Computed values

gaseous SiH(NMe2)2⁻ (singlet, anion of: bis(dimethylamido)hydridosilicon) was studied in ωB97X-D3(BJ), where its ZPE equals 4.657 eV. Within ωB97X-D3(BJ), gaseous InMeI2 (name: diiodo(methyl)indium) is found to have a ZPE of 1.010 eV and a maximum harmonic wavenumber ν̃_max of 3189 1/cm. gaseous HfCl(NH2)2 (name: diamidochlorohafnium) was studied in ωB97X-D3(BJ), where its ZPE equals 1.347 eV, its smallest harmonic wavenumber equals 56 1/cm and its maximum harmonic wavenumber ν̃_max equals 3649 1/cm. gaseous SbH2F (name: fluorodihydridoantimony) was studied in ωB97X-D3(BJ), where its ZPE equals 0.424 eV. gaseous La(NH2) (name: amidolanthanum) was studied in ωB97X-D3(BJ), where its ZPE equals 0.618 eV. Within ωB97X-D3(BJ), gaseous Cu(O2CH)⁻ (doublet, rearranged, anion of: (formato)copper) is found to have a ZPE of 0.603 eV, a smallest harmonic wavenumber of 84 1/cm and a maximum harmonic wavenumber ν̃_max of 2838 1/cm. gaseous TaCl(NH2)⁻ (triplet, anion of: amidochlorotantalum) was studied in ωB97X-D3(BJ) (remark: a ground state's spin is unsure), where its ZPE equals 0.641 eV, its smallest harmonic wavenumber equals 41 1/cm and its maximum harmonic wavenumber ν̃_max equals 3671 1/cm. gaseous BaO⁺ (doublet, cation of: barium monoxide) was studied in ωB97X-D3(BJ), where its ZPE equals 0.034 eV and its ωe equals 552 1/cm.